- a-InGaZnO4 model prepared by cooling at 3 K/ps, In atom (bonded to 6 O; 3.98 Å from the defect) at interstitial H (charge +1; as a hydroxyl; nearest metals Zn at 2.3 Å, In at 2.7 Å, In at 2.7 Å, In at 2.8 Å and Zn at 3.0 Å): r2SCAN (remark: such values missed their lab check, which had only other elements; a learned potential made the glass) nuclear quadrupole interaction constant C_Q(¹¹⁵In) 182 MHz, η_Q 0.50